| compound | space group | system | method | remark | result |
|---|---|---|---|---|---|
| TiSi | Cmmm | neutral Si-on-Ti antisite, 32-atom cell | LDA | - | density of states within about 0.4 eV of the Fermi energy 0.633 states/eV per atom |
| Si4GeC3 | P-43m | - | r2SCAN+D3(BJ) | doubtful | density of states within about 0.4 eV of the Fermi energy 0.083 states/eV per atom |
| Cr2TaNbSe8 (chromium tantalum niobium selenide) | Pm | - | LDA | - | density of states within about 0.4 eV of the Fermi energy 0.473 states/eV per atom; DOS spin polarization near EF 12.98 %; largest local magnetic moment (spin contribution) 2.312 μ_B |
| thiospinel LiTi2S4 | - | - | r2SCAN | doubtful | density of states within about 0.4 eV of the Fermi energy 0.428 states/eV per atom; DOS spin polarization near EF 58.12 %; largest local magnetic moment (spin contribution) 0.343 μ_B |
| intermetallic Co2CuAu3In6 | P2/m | - | PBE | - | density of states within about 0.4 eV of the Fermi energy 0.500 states/eV per atom; DOS spin polarization near EF -24.70 %; largest local magnetic moment (spin contribution) 0.978 μ_B; ΔE_mix vs. Cmmm CoAuIn2 and Cmmm CuAuIn2 -8.154 meV per atom |
| ZrTiCoSi2 (zirconium titanium cobalt silicide) | I-4m2 | - | PBE | - | density of states within about 0.4 eV of the Fermi energy 0.783 states/eV per atom; DOS spin polarization near EF 26.96 %; largest local magnetic moment (spin contribution) 0.764 μ_B |
| ordered PtGe0.5Si0.5 | Pm | - | PBE | - | density of states within about 0.4 eV of the Fermi energy 0.272 states/eV per atom |
| ordered Sn0.5Ge0.5 | P3m1 | Bi at the Sn position (next to 4 Sn), site fraction 1/12 | r2SCAN | - | density of states within about 0.4 eV of the Fermi energy 0.152 states/eV per atom |
| L12 Pd3Au | Pm-3m | - | PBEsol | doubtful | density of states within about 0.4 eV of the Fermi energy 1.152 states/eV per atom; mixing enthalpy (reference states: Au and Pd, both in space group Fm-3m) -63.40 meV per atom |
| intermetallic MnFeAuAl | F-43m | - | PBEsol | - | density of states within about 0.4 eV of the Fermi energy 0.556 states/eV per atom; DOS spin polarization near EF 16.36 %; largest local magnetic moment (spin contribution) 3.091 μ_B |
| BaHf3O6 | R3m | - | PBEsol | - | density of states within about 0.4 eV of the Fermi energy 0.433 states/eV per atom |
| La2H5 (lanthanum hydride) | I41/amd | neutral vacancy on the H sublattice (12-fold site), 28 atoms/cell | PBEsol | doubtful: the average over energy may be far from the value at the Fermi level itself, and can even change the other way | density of states within about 0.4 eV of the Fermi energy 0.197 states/eV per atom |